Calculated properties

formula & symmetry & case & functional & remark & result \\
\hline
Si & - & O$_{\mathrm{i}}$–V$_{\mathrm{Si}}$ center, spin magnetic moments of 1 and 0 μB in charge states +1 and 0, respectively & HSE06 hybrid DFT & - & configuration-coordinate difference ΔQ between the q = +1 and q = 0 equilibrium geometries 5.68 amu^½ Å; largest single-atom relaxation between charge states +1 and 0 0.68 angstrom \\
monoclinic HfO$_2$ & P2$_1$/c, no. 14 & H$_{\mathrm{i}}$–Sc$_{\mathrm{Hf}}$ center, spin magnetic moments of 1 and 0 μB in charge states -1 and -2, respectively & r2SCAN meta-GGA & one charge is never the lowest (negative U); the pair isn't bound at some charges & configuration-coordinate difference ΔQ between the q = -1 and q = -2 equilibrium geometries 4.54 amu^½ Å; largest single-atom relaxation between charge states -1 and -2 0.91 angstrom \\
4H-SiC & P63mc & vacancy of C next to a vacancy of Si, on the hexagonal site of Si and the quasi-cubic site of C, net spin 1 μB at charge +1 and 2 μB at charge 0 & HISS & the spin is unsure; may be a broken-symmetry spin state & configuration-coordinate difference ΔQ between the q = +1 and q = 0 equilibrium geometries 0.75 amu^½ Å; largest single-atom relaxation between charge states +1 and 0 0.07 angstrom \\
α-quartz SiO$_2$ & - & point defect N$_{\mathrm{O}}$, spin magnetic moments of 1 and 0 μB in charge states 0 and -1, respectively & DD-r²SCAN & - & configuration-coordinate difference ΔQ between the q = 0 and q = -1 equilibrium geometries 1.69 amu^½ Å; largest single-atom relaxation between charge states 0 and -1 0.14 angstrom \\
beta-Si3N4 & P63/m & vanadium (V, which isn't a vacancy) on Si's site, net spin 0 μB at charge +1 and 1 μB at charge 0 & r2SCAN meta-GGA & - & configuration-coordinate difference ΔQ between the q = +1 and q = 0 equilibrium geometries 0.73 amu^½ Å; largest single-atom relaxation between charge states +1 and 0 0.06 angstrom \\